Simulation summary

V3Mo (space group No. 63), (010) surface, film 4.2 angstroms in thickness by HSE06 -> calculated E_gap 0.0 eV
InBiS (space group No. 12), 2D form, 3 ML by HSE06+D3 -> calculated E_gap 1.4 eV
Mg3BN3 (space group P63/m), (0001) surface, 8.9 Å film by sX-LDA -> calculated E_gap 2.6 eV
Mg3Y2 (space group No. 123), (110) surface, film 5.3 angstroms in thickness by HSEsol -> calculated E_gap 0.0 eV
Fr3RbCu3Ag (space group No. 69) by r²SCAN -> calculated E_gap 0.0 eV
CdSnAsSb (space group No. 9), (010) surface, film 9.0 angstroms in thickness by r²SCAN -> calculated E_gap 0.7 eV
Pb3SnSe2Te2 (space group No. 8), (010) surface, film 8.8 angstroms in thickness by PBEsol -> calculated E_gap 0.7 eV
InAl2P2Sb (space group Imm2) by HSE06 -> calculated E_gap 1.2 eV
TaTi3Mo2Pt2 (space group I4mm) by HSE06 -> calculated E_gap 0.0 eV
K2MgCoH6 (space group No. 164), (11-20) surface, film 5.7 angstroms in thickness by PBEsol -> calculated E_gap 0.0 eV
FeNb2O6 (space group No. 12) by HSE06 -> calculated E_gap 3.0 eV [observed: FeNb2O6 (columbite, Pbcn): optical gap 2.08 eV (Fe2+ to Nb5+ charge-transfer transition)]
VMo3 (space group No. 71), (010) surface, film 6.5 angstroms in thickness by PBEsol -> calculated E_gap 0.0 eV
Ba2AuP (space group R3m) by HISS+SOC -> calculated E_gap 1.3 eV
Pb2SnS3 (space group No. 71), (001) surface, film 18.6 angstroms in thickness by r²SCAN -> calculated E_gap 0.0 eV
ordered Mg0.5Cd0.5S0.5Te0.5 (space group No. 160) by HISS+SOC -> calculated E_gap 1.2 eV
Y2ZnAl (space group No. 123), (110) surface, film 7.5 angstroms in thickness by HSE12+SOC -> calculated E_gap 0.0 eV
Ba2SrZr2PbO9 (space group No. 164) by HSE06 -> calculated E_gap 4.7 eV
V2AuS4 (space group No. 44), (100) surface, film 4.7 angstroms in thickness by HSE06 -> calculated E_gap 0.0 eV
double perovskite NaBa2O6I, (110) surface, film 11.7 angstroms in thickness by HSE06 -> calculated E_gap 4.1 eV
CrWCN (space group No. 156), (11-20) surface, film 5.6 angstroms in thickness by HSE06 -> calculated E_gap 0.0 eV
PbTe2 (space group No. 58) by HISS+SOC (remark: doubtful: the gap is so narrow that the bands may be crossed or inverted) -> calculated E_gap 0.1 eV
ScZr4N4 (space group No. 87), (001) surface, film 6.8 angstroms in thickness by HSE06 -> calculated E_gap 0.0 eV
MgNb2S4 (space group No. 58), (001) surface, film 8.4 angstroms in thickness by HISS -> calculated E_gap 0.7 eV
Sr2La2O5 (space group No. 64), (001) surface, film 10.2 angstroms in thickness by HSE06 -> calculated E_gap 3.6 eV